Pd_3 on bare Si(100)-p(2×2) featuring buckled surface dimers, no passivation (most stable three-dimensional or standing geometry) was studied in r²SCAN+rVV10 (remark: may include a change of the surface itself; an atom lies within the surface), where its shortest Pd-Pd distance within the cluster equals 2.67 Å, its shortest distance to a surface Si atom equals 2.36 Å, its net Hirshfeld spin moment on the cluster equals 0.0 μB and its adhesion energy against the free cluster frozen in this shape (positive if bound) equals 9.22 eV.